| Formula | Space group | Case | Theory | Volume [Å³ per atom] |
|---|---|---|---|---|
| rhombohedral RbYIn2Br6 | R3 | -0.8% (10-10) biaxial strain | r²SCAN | 39.3 |